Compound; Space group; System; Theory; Remark; Result
ScCu₂Ag₃; Imm2, #44; -; r2SCAN; -; "volumetric mass density 8.450 g cm⁻³; average nearest-neighbor distance ⟨d_NN⟩ 2.674 angstrom; unit cell dimension a 5.003 angstrom; cell length b 5.398 angstrom; lattice parameter c 7.215 angstrom; average distance between Cu and its 6 nearest neighbours 2.551 angstrom"
H₂Cd₂O₃; -; V(H)× in a sheet, 28-site supercell; r2SCAN; doubtful; WF 4.80 eV
HfZrSSe3; Cm; sheet, 2 layers; mBEEF; doubtful; valence band maximum below the vacuum level 6.29 eV
MgGeF4; P1; sheet, 1 layer; HSEsol; -; conduction band minimum below the vacuum level 1.20 eV